First-principles data

| Compound | Case | Theory | Remark | Result |
|---|---|---|---|---|
| a shorted capacitor of tetragonal (P4mm) PbTiO3 (001) between IrO2-ended SrIrO3(001) electrodes | 17 cation planes thick, ending in PbO, cubic perovskite SrIrO3 strained to fit the film, abrupt single-domain model | RPBE on r2SCAN+rVV10 geometries | not checked against measurements; a band edge is near the Fermi level in r2SCAN+rVV10, so carriers may spill into the film | out-of-plane electric field in the film (negative if it opposes the polarization) -3.1 MV/cm |
| orthorhombic (Pca2_1) Hf$_{0.5}$Zr$_{0.5}$O$_{2}$(001) ferroelectric capacitor with Mo(110) electrodes at zero bias | 8 cation planes thick, ordered alloy, bcc Mo strained to fit the film, abrupt single-domain model, polarization counted from cubic fluorite, with 1/6 O removed for each outermost cation at its top interface, polarized away from the top interface | r2SCAN+rVV10 | not checked against measurements | out-of-plane electric field in the film (negative if it opposes the polarization) -1.5 MV/cm |
| MFM capacitor at 0 V (ferroelectric: Pca21 Hf$_{0.5}$Zr$_{0.5}$O$_{2}$ (001), both electrodes: Si-terminated CoSi$_{2}$ (001)) | 8 cation planes thick, ordered alloy, fluorite-type CoSi2 strained to fit the film, abrupt single-domain model, polarization counted from cubic fluorite, with 1 O removed for each outermost cation at its top interface, polarized away from the top interface | LDA on r2SCAN+rVV10 geometries | not checked against measurements; the electrode is strained by up to 5.1% | out-of-plane electric field in the film (negative if it opposes the polarization) 0.1 MV/cm |
| TiN/o-Hf$_{0.5}$Zr$_{0.5}$O$_{2}$/TiN stack in short circuit ((001)-oriented Pca2_1 film, Ti-terminated (111) electrodes) | film: 8 cation layers of ordered alloy, electrodes: rock-salt TiN strained to film, model: abrupt and single-domain, P reference: cubic fluorite, top interface: 1/2 N added per outermost cation, P direction: away from top | LDA on r2SCAN+rVV10 geometries | not checked against measurements; the film became distorted at an interface | out-of-plane electric field in the film (negative if it opposes the polarization) -3.3 MV/cm |
| a shorted capacitor of tetragonal (P4mm) PbTiO3 (001) between Co-ended CoAl(001) electrodes | 17 cation planes thick, ending in PbO, CsCl-type CoAl strained to fit the film, abrupt single-domain model | r2SCAN+rVV10 | not checked against measurements; sensitive to spin; carriers spilled into the film in r2SCAN+rVV10, so barriers and fields reflect a pinned band edge, not the interface | out-of-plane electric field in the film (negative if it opposes the polarization) -2.4 MV/cm |
| W(110)/m-ZrO$_{2}$(001) (P21/c)/W(110) capacitor under short-circuit boundary conditions | 8 cation planes thick, clamped to the polar phase's lattice, twofold axis a along the polar phase's long axis, bcc W strained to fit the film, abrupt single-domain model | r2SCAN+rVV10 | not checked against measurements | out-of-plane electric field in the film (magnitude) 0.0 MV/cm |
| a shorted capacitor of wurtzite Al0.67Sc0.33N (0001) between Si-ended CoSi2(111) electrodes | 8 cation planes thick, ordered alloy with zigzag chains of the rarer cation, fluorite-type CoSi2 strained to fit the film, abrupt single-domain model | LDA on r2SCAN+rVV10 geometries | not checked against measurements; an electrode reconstructed | out-of-plane electric field in the film (negative if it opposes the polarization) 0.6 MV/cm |
| (0001)-oriented wurtzite Al$_{0.67}$Sc$_{0.33}$N between shorted (111)-oriented platinum electrodes | 8 cation planes thick, ordered alloy with zigzag chains of the rarer cation, fcc Pt strained to fit the film, single domain, with 1 N added for each outermost cation at its top interface, polarized toward the top interface | r2SCAN+rVV10 | not checked against measurements | out-of-plane electric field in the film (negative if it opposes the polarization) -0.1 MV/cm |